Compound; System; Method; Remark; ETS − E(separated reactants) [eV]; Activation barrier relative to the adsorbed state [eV]; E(adsorbed products) − E(separated reactants) [eV]; Energy of the separated products relative to the separated reactants [eV]
a-SiO2 slab with 4.1 surface OH per nm²; "reaction [C2H5O]* + MoCl5 → Cl* + [C2H5O]MoCl4 at a full inhibitor layer of ethanol (bound by EtOH + OH* → C2H5O* + H2O; 3.4 per nm²), lateral cell area: 1.45 nm²"; HSE06-D3(BJ)//r2SCAN+rVV10; "not checked against measurements; one patch of a glass that a learned potential made; the slab has a lower form"; 0.35; 1.16; -0.92; -0.03